{"compound": "Sn in place of one Ti atom 4.6 Å below the Si/Ti-terminated C54-TiSi2(131) surface", "system": "axes a < b < c", "method": "RPBE on rescaled rev-vdW-DF2 geometries", "remark": "the same calculation in rev-vdW-DF2 missed its lab check on pure metals", "substitution energy (Sn taken from solid α-Sn, Ti returned to solid Ti) [eV]": 4.07}